Formula  Symmetry  Theory  Result
PaOSeCl  R3m  r2SCAN+rVV10  effective hole mass parallel to the ab plane 1.6 m_e; c-axis hole mass m$_h$,c 4.7 m_e
LuAlO$_3$ (lutetium aluminum oxide)  I4/mcm  r2SCAN meta-GGA  effective hole mass parallel to the ab plane 3.2 m_e; c-axis hole mass m$_h$,c 3.0 m_e
LiSrTeI  R-3m  r2SCAN+rVV10  effective hole mass parallel to the ab plane 1.0 m_e; c-axis hole mass m$_h$,c 22 m_e
C$_{34}$H$_{28}$N$_4$  C2/m  r2SCAN+rVV10  effective hole mass parallel to b 9.3 m_e
Sr2UMoO6  P21/c  r2SCAN+U  hole mass 16° off the ab-plane normal 1.9 m_e; effective hole mass parallel to b 2.1 m_e; effective mass of holes at 16° to the a-axis 2.3 m_e
Li4BaN2  I41/amd  r2SCAN meta-GGA  effective hole mass parallel to the ab plane 5.1 m_e; c-axis hole mass m$_h$,c 2.3 m_e
Na2SnTeO6  P-31c  r2SCAN meta-GGA  effective hole mass parallel to the ab plane 9.5 m_e; c-axis hole mass m$_h$,c 47 m_e
Ge1 Mn1 O5 Y1  P$\bar{1}$  r2SCAN+U  m$_h$* (3° from b) 1.4 m_e; hole mass 4° off the ab-plane normal 21 m_e; effective mass of holes at 13° to the bc-plane normal 30 m_e
K$_2$MnFeCl$_6$ (potassium manganese iron chloride)  I4/m  r2SCAN+U  effective hole mass parallel to the ab plane 4.6 m_e
Li$_2$CaZrCl$_8$ (lithium calcium zirconium chloride)  P$\bar{1}$  r2SCAN+rVV10  m$_h$* at 11° from [110] 2.9 m_e; m$_h$* at 16° from [1$\bar{1}$0] 6.7 m_e; hole mass 11° off the ab-plane normal 15 m_e
LiBaGdS$_3$ (lithium barium gadolinium sulfide)  C2/m  r2SCAN meta-GGA  m$_h$* at 27° from [101] 1.2 m_e; m$_h$* at 11° from [10$\bar{1}$] 2.7 m_e; effective hole mass parallel to b 3.8 m_e
KSrCdBr$_5$ (potassium strontium cadmium bromide)  C2/c  r2SCAN+rVV10  hole mass 20° off the ab-plane normal 1.9 m_e; effective hole mass parallel to b 4.3 m_e; effective mass of holes at 20° to the a-axis 10 m_e
Ag2 O6 Te1 Zn2  C2/m  r2SCAN meta-GGA  m$_h$* at 3° from [10$\bar{1}$] 1.3 m_e; effective hole mass parallel to b 1.6 m_e; m$_h$* at 7° from [101] 4.0 m_e
HgVO3  P-1  r2SCAN+rVV10  effective mass of holes at 5° to the a-axis 0.44 m_e; m$_h$* (6° from b) 2.9 m_e
Ge1 O3 Tl2  Cmc2$_1$  r2SCAN+rVV10  c-axis hole mass m$_h$,c 1.2 m_e; effective mass of holes in the a direction 1.2 m_e; effective hole mass parallel to b 3.8 m_e
Tl$_3$FeCl$_5$ (thallium iron chloride)  I422  r2SCAN+U+rVV10  effective hole mass parallel to the ab plane 42 m_e
Na3 Si1 Te3  P2$_1$/c  r2SCAN+rVV10  effective hole mass parallel to b 1.4 m_e; effective mass of holes at 5° to the bc-plane normal 2.2 m_e; effective mass of holes at 5° to the c-axis 5.8 m_e
MnTcBr6  P-31m  r2SCAN+U+rVV10  effective hole mass parallel to the ab plane 3.1 m_e; c-axis hole mass m$_h$,c 3.5 m_e
UWO$_5$ (uranium tungsten oxide)  P222$_1$  r2SCAN+U  c-axis hole mass m$_h$,c 1.4 m_e; effective hole mass parallel to b 3.0 m_e
Bi2 K1 Na1 O12 Ti4  Amm2  r2SCAN meta-GGA  effective hole mass parallel to b 1.1 m_e; effective mass of holes in the a direction 1.1 m_e
At1 Cl4 Tl1  Fddd  r2SCAN+rVV10  c-axis hole mass m$_h$,c 1.5 m_e; effective hole mass parallel to b 3.3 m_e; effective mass of holes in the a direction 5.8 m_e
S3 Si1 Sr1  P2$_1$/c  r2SCAN+rVV10  hole mass 2° off the ab-plane normal 3.3 m_e; effective hole mass parallel to b 3.4 m_e; effective mass of holes at 2° to the a-axis 8.3 m_e
K$_2$CuF$_4$ (potassium copper fluoride)  Cmce  r2SCAN meta-GGA  effective hole mass parallel to b 3.0 m_e; c-axis hole mass m$_h$,c 3.0 m_e
C$_{12}$H$_8$FeN$_2$  P2$_1$/m  r2SCAN+rVV10  hole mass 7° off the ab-plane normal 15 m_e
chrysoberyl-type BeCr$_2$O$_4$  -  r2SCAN+U  effective hole mass parallel to b 6.7 m_e; c-axis hole mass m$_h$,c 14 m_e; effective mass of holes in the a direction 44 m_e
NiCr2O4  I41/amd  r2SCAN+U  effective hole mass parallel to the ab plane 2.3 m_e; c-axis hole mass m$_h$,c 3.4 m_e
BaTbAgTe$_3$ (barium terbium silver telluride)  Cmcm  r2SCAN+rVV10  effective mass of holes in the a direction 0.27 m_e; c-axis hole mass m$_h$,c 0.60 m_e; effective hole mass parallel to b 0.74 m_e
Tl$_3$Sr$_2$BiO$_8$ (thallium strontium bismuth oxide)  R3m  r2SCAN meta-GGA  effective hole mass parallel to the ab plane 2.9 m_e; c-axis hole mass m$_h$,c 0.64 m_e
K$_2$PtS$_2$ (potassium platinum sulfide)  Immm  r2SCAN meta-GGA  effective mass of holes in the a direction 0.76 m_e; effective hole mass parallel to b 2.2 m_e
B2 Eu1 F10 H1  P2$_1$/m  r2SCAN meta-GGA  effective hole mass parallel to b 9.1 m_e
KCdCo$_2$Cl$_8$ (potassium cadmium cobalt chloride)  P$\bar{1}$  r2SCAN+U+rVV10  effective mass of holes at 5° to the a-axis 8.6 m_e; m$_h$* at 18° from [1$\bar{1}$$\bar{1}$] 20 m_e
ZnSiF6·6H2O  R-3  r2SCAN+rVV10  effective hole mass parallel to the ab plane 8.4 m_e; c-axis hole mass m$_h$,c 14 m_e